Q: What does r²SCAN+rVV10 give for Bi9Sn8Te9 (space group C2/m)?
A: The volume is 33 Å³/atom.